First-principles data

At the PBEsol level, a (110)-oriented surface of antifluorite potassium chloroplatinate (10.3 Å thick film) shows an average nearest-neighbour interatomic distance of 2.526 Å, a vertical distance between the film's topmost and bottommost nuclei of 9.998 Å and a separation of the closest pair of atoms of 2.308 Å.
According to PBEsol, a (112̄0)-oriented surface of ordered ZnSe₀.₅Te₀.₅ (space group P3m1, No. 156) (8.3 Å thick film) has an average nearest-neighbour interatomic distance of 2.446 Å, a vertical distance between the film's topmost and bottommost nuclei of 6.956 Å and a separation of the closest pair of atoms of 2.370 Å.
According to PBE, a (100)-oriented surface of Cr₃GeN (space group P4̄2₁m, No. 113) (5.3 Å thick film) (remark: doubtful) has an average nearest-neighbour interatomic distance of 1.988 Å, a vertical distance between the film's topmost and bottommost nuclei of 4.041 Å and a separation of the closest pair of atoms of 1.806 Å.
According to PBEsol, a (101̄0)-oriented surface of wurtzite aluminium arsenide (13.9 Å thick film) has an average nearest-neighbour interatomic distance of 2.433 Å, a vertical distance between the film's topmost and bottommost nuclei of 12.10 Å and a separation of the closest pair of atoms of 2.362 Å.
According to PBEsol, a (0001)-oriented surface of ruthenium metal (Ru) (12.7 Å thick film) has an average nearest-neighbour interatomic distance of 2.584 Å, a vertical distance between the film's topmost and bottommost nuclei of 10.46 Å and a separation of the closest pair of atoms of 2.560 Å.
At the PBE level, a (112̄0)-oriented surface of Ga₂AlAs₃ (space group P3m1, No. 156) (10.2 Å thick film) shows an average nearest-neighbour interatomic distance of 2.474 Å, a vertical distance between the film's topmost and bottommost nuclei of 8.635 Å and a separation of the closest pair of atoms of 2.445 Å.
According to PBE, a (001)-oriented surface of copper (Cu) (10.9 Å thick film) has an average nearest-neighbour interatomic distance of 2.543 Å, a vertical distance between the film's topmost and bottommost nuclei of 9.002 Å and a separation of the closest pair of atoms of 2.531 Å.
According to PBE, a (112̄0)-oriented surface of ordered In₀.₈Ga₀.₂P (space group R3m, No. 160) (4.2 Å thick film) has an average nearest-neighbour interatomic distance of 2.454 Å, a vertical distance between the film's topmost and bottommost nuclei of 2.644 Å and a separation of the closest pair of atoms of 2.310 Å.
At the PBEsol level, a (110)-oriented surface of CoTi (space group Pm3̄m, No. 221) (4.2 Å thick film) (remark: doubtful) shows an average nearest-neighbour interatomic distance of 2.359 Å, a vertical distance between the film's topmost and bottommost nuclei of 2.137 Å and a separation of the closest pair of atoms of 2.359 Å.
At the PBEsol level, the (11-20) surface of Zn2SSe (space group P3m1) (5.8 Å film) shows an average nearest-neighbour interatomic distance of 2.299 Å, a vertical distance between the film's topmost and bottommost nuclei of 4.296 Å and a separation of the closest pair of atoms of 2.239 Å.
According to rev-vdW-DF2, a 2D form of vanadium(III) oxide chloride (VOCl) (space group Pmmn, No. 59) (2L) has an average nearest-neighbour interatomic distance of 2.083 Å, a thickness between the outermost atoms of 13.03 Å and an average layer-to-layer distance of 7.856 Å.
According to PBEsol, a (010)-oriented surface of ordered Hf₀.₅Zr₀.₅O₂ (space group P2₁/m, No. 11) (5.4 Å thick film) has an average nearest-neighbour interatomic distance of 2.066 Å, a vertical distance between the film's topmost and bottommost nuclei of 4.615 Å and a separation of the closest pair of atoms of 2.013 Å.
According to PBE, a (010)-oriented surface of IrPtO₄ (space group Cmmm, No. 65) (9.7 Å thick film) has an average nearest-neighbour interatomic distance of 1.984 Å, a vertical distance between the film's topmost and bottommost nuclei of 8.938 Å and a separation of the closest pair of atoms of 1.922 Å.
At the PBE level, a (112̄0)-oriented surface of Al₂NP (space group P3m1, No. 156) (5.2 Å thick film) shows an average nearest-neighbour interatomic distance of 1.974 Å, a vertical distance between the film's topmost and bottommost nuclei of 4.351 Å and a separation of the closest pair of atoms of 1.813 Å.
At the PBEsol level, a (110)-oriented surface of B1 chromium mononitride (4.3 Å thick film) (remark: not the ground state) shows an average nearest-neighbour interatomic distance of 1.985 Å, a vertical distance between the film's topmost and bottommost nuclei of 2.846 Å and a separation of the closest pair of atoms of 1.949 Å.
According to r2SCAN, the (101) surface of Th2Ag (space group I4/mcm) (11.3 Å film) has an average nearest-neighbour interatomic distance of 3.087 Å, a vertical distance between the film's topmost and bottommost nuclei of 9.701 Å and a separation of the closest pair of atoms of 2.885 Å.